Computed values

Within rev-vdW-DF2, the transition state for H penetration into the Mo(110) surface (the most weakly bound atom of an adsorbed layer of 14.3 H atoms/nm² (8 per cell), with the others left on the surface, between its most stable site up to 2.15 Å deep and that 2.15 to 4.3 Å deep) is found to have a ν$_{⊥}$(H) (lower of two modes perpendicular to the path, fixed host) of 1363 1/cm and a H local vibrational mode (LVM) frequency, higher of two normal to the migration path, host frozen of 2020 1/cm.
An O atom (bonded to 2 In and 2 Zn; 2.80 Å from the defect) at interstitial H (charge +1; as a hydroxyl; nearest metals Zn at 2.3 Å, Ga at 2.4 Å, Zn at 2.9 Å, Zn at 3.0 Å and In at 3.0 Å) in amorphous indium gallium zinc oxide with an atomic ratio of In:Ga:Zn = 2:1:1 was studied in LAK on r²SCAN geometries (remark: such values missed their lab check; a learned potential made the glass; the structure isn't a minimum in HSE06), where its C_Q (e²qQ/h) of ¹⁷O equals -1.78 MHz.